Crystal & Space group & System & Method & Remark & Result \\
\hline
tetragonal InGa2As3 & I-4m2, no. 119 & - & AM05 & - & atomic volume 24.6 Å^3/atom \\
rhombohedral Al5P3N2(11-20) & R3m, no. 160 & 3.6 Å film & HSE & - & theoretical electronic band gap 2.79 eV \\
orthorhombic NbW(0 1 0) & Cmme, no. 67 & 6.8 Å film & GGA-PBEsol & - & surface energy σ 3.06 J/m2 \\
LaAlFe2O6 & R32 & - & MACE-MPA-0 (machine-learned potential) & - & atomic volume 11.6 Å^3/atom \\
monoclinic AlInN2 & Cm, no. 8 & substitutional C impurity at the N site (CN) (site 3 of 4), 1 in 16 & r²SCAN & - & substitution energy 3.75 eV \\
demicheleite-(I) (BiSI) & - & substitutional Te impurity at the I site (TeI), 1 in 8 & MACE-MPA-0+D3(BJ) (machine-learned potential) & - & substitution energy 1.50 eV \\
CoAgAl2 & P4/mmm & (110) surface, 6.0 Å film & DFT-LDA & doubtful: it includes the strain energy of another functional's geometry & surface energy σ 1.77 J/m2 \\
rock-salt ZnO & Fm-3m & (110) surface, 9.1 Å film & GGA-PBE & doubtful: it includes the strain energy of another functional's geometry & surface energy σ 1.33 J/m2 \\